With r²SCAN + Boltzmann transport, we obtain for L12 ScAl3 (remark: this method missed its lab check) an electron mean free path at 295 K, as ρλ over the phonon-limited resistivity of 21.5 nm and a current-weighted electron mean free path at 295 K of 23.1 nm.

With PBEsol + Boltzmann transport, we obtain for MAX-phase GaV2C (remark: the same calculation in r2SCAN missed its lab check) an electron mean free path at 295 K, as ρλ over the phonon-limited resistivity (along a) of 6.80 nm, an electron mean free path at 295 K, as ρλ over the phonon-limited resistivity (along c) of 5.54 nm, a current-weighted electron mean free path at 295 K (along a) of 7.36 nm and a current-weighted electron mean free path at 295 K (along c) of 6.03 nm.